Calculated properties

Within DFT-r2SCAN, titanium sulfide (Ti13S24) in P-1 is found to have an average atomic basin volume of titanium from Bader analysis of 8.9 Å³ and an average atomic basin volume of sulfur from Bader analysis of 24.9 Å³.
Within r2SCAN+U, thorium plutonium oxide (Th2PuO6) in P-3m1 is found to have a nearest-neighbour bond length d(Pu–O) of 2.35 Å and a nearest-neighbour bond length d(Th–O) of 2.40 Å.
intermetallic Y8PtAu2 in C2/m was studied in DFT-r2SCAN, where its average atomic basin volume of yttrium from Bader analysis equals 21.1 Å³, its average atomic basin volume of platinum from Bader analysis equals 45.1 Å³ and its average atomic basin volume of gold from Bader analysis equals 42.2 Å³.
Within r2SCAN+rVV10, FrSbCl6 in C2/c is found to have a Vzz at the Fr nucleus of -4.05 ×10²¹ V/m², an EFG asymmetry parameter η at the Fr site of 0.17, a Vzz at the Sb nucleus of -1.37 ×10²¹ V/m², an EFG asymmetry parameter η at the Sb site of 0.50, a magnitude of the Sb quadrupole coupling constant of 18.0 MHz and a position of the highest-frequency peak in the antimony NQR spectrum of 5.17 MHz.
Within DFT-r2SCAN, intermetallic Cu7Ag in C2/m is found to have a Re εr at 633 nm wavelength of -11 and an imaginary part of the dielectric constant at a wavelength of 633 nm of 7.5.
Within DFT-r2SCAN, intermetallic YMnFe4 in F-43m is found to have an atomic volume of 15 Å³/atom.
Within r2SCAN+U, calcium plutonium fluoride (CaPuF6) in R-3m is found to have a mean net atomic charge of Ca from Bader analysis of 1.72 e, a mean net atomic charge of Pu from Bader analysis of 2.80 e and a mean net atomic charge of F from Bader analysis of -0.75 e.
Within DFT-r2SCAN, SrAuZn2Al in Imm2 is found to have a calculated energy gap of 0.0 eV.